formula, case, theory, remark, result
interstitial H near the interface of amorphous HfO2 on amorphous InGaZnO4, "1.0 Å into the amorphous InGaZnO4 from interface 2, bonded to 1 O at charge +1, bonded to 1 Hf + 1 In at charge -1, Fermi level at the VBM of amorphous InGaZnO4, against H2 molecules", r2SCAN meta-GGA, one site in one model; includes a wider rearrangement of the stack; not checked against measurements, defect formation energy in charge state -1 3.28 eV
CCCCC adsorbed on Si-terminated CoSi2(111), -, rev-vdW-DF2, this method missed its lab check; the surface itself rearranges, ΔEf [CH4(g)/H2(g) reference] 9.69 eV
self-trapped holes (a peroxide at charge +2) in amorphous In2O3, "on atoms within a few Å of an O site at the top of the valence band, originally bonded to In at 2.06 Å, In at 2.12 Å, In at 2.35 Å, Fermi level at the conduction band minimum, against the perfect film", HSE06 hybrid DFT, "a learned potential made the glass; not checked against measurements, and a related check on crystals missed; a single hole may be bound too weakly; one site in one model", formation energy in charge state +1 1.24 eV
SiN(C(CH3)(NCH3))(CH3) on CoSi(100) with mixed Co–Si termination, -, rev-vdW-DF2, this method missed its lab check, "E_form using CH4, NH3, SiH4 and H2 gases as references 2.58 eV"
CH2C adsorbate on Cu(111), -, r2SCAN+rVV10//rev-vdW-DF2, the same calculation in rev-vdW-DF2 missed its lab check, ΔEf [CH4(g)/H2(g) reference] 3.45 eV
F_O defect in amorphous InGaZnO4, "at an O site originally bonded to Ga at 1.89 Å, Zn at 2.07 Å, In at 2.13 Å, Zn at 2.15 Å, Fermi level at the conduction band minimum, against ½F2 and ½O2", HSE06 (relaxed in HSE06), a learned potential made the glass; not checked against measurements; one site in one model; includes a lasting rearrangement of the glass, formation energy in charge state -1 0.15 eV
Mo(CH3NCH2)(N(CH3)2) on Mo(111), -, rev-vdW-DF2, this method missed its lab check, "E_f (vs. Mo(s), CH4(g), NH3(g), H2(g)) 1.34 eV"
substitutional nitrogen impurity (N_O) in amorphous In-Ga-Zn-O of composition In:Ga:Zn = 2:1:3, "at an O site originally bonded to In at 2.05 Å, Zn at 2.16 Å, In at 2.28 Å, In at 2.29 Å, Fermi level at the conduction band minimum, against ½N2 and ½O2", HSE06 (relaxed in HSE06), "a learned potential made the glass; not checked against measurements, and a related check on crystals missed; one site in one model", formation energy in charge state +1 5.16 eV; formation energy in charge state 0 4.80 eV; formation energy in charge state -1 4.12 eV
F_O in amorphous In-Ga oxide (In:Ga = 3:1), "at an O site originally bonded to Ga at 1.85 Å, In at 2.17 Å, In at 2.31 Å, In at 2.32 Å, Fermi level at the conduction band minimum, against ½F2 and ½O2", DD-PBE0, a learned potential made the glass; not checked against measurements; one site in one model; includes a lasting rearrangement of the glass, formation energy in charge state -1 2.18 eV
cyclic CH2CHCHCHCHCH adsorbed on the Ir(211) surface, -, RPBE//rev-vdW-DF2, the same calculation in rev-vdW-DF2 missed its lab check, ΔEf [CH4(g)/H2(g) reference] 5.60 eV
AlCp adsorbed on Al-terminated RuAl(100), -, RPBE//rev-vdW-DF2, the same calculation in rev-vdW-DF2 missed its lab check, "formation energy (against AlCp(g)) -0.42 eV; formation energy, ΔE_form, using solid Al, CH4 gas and H2 gas as references 6.80 eV"
Cl on O's site in amorphous Ga-Zn oxide (Ga:Zn = 1:5), "at an O site originally bonded to Ga at 1.82 Å, Ga at 1.84 Å, Zn at 1.98 Å, Fermi level at the conduction band minimum, against ½Cl2 and ½O2", DD-PBE0, a learned potential made the glass; not checked against measurements; one site in one model, formation energy in charge state +1 2.76 eV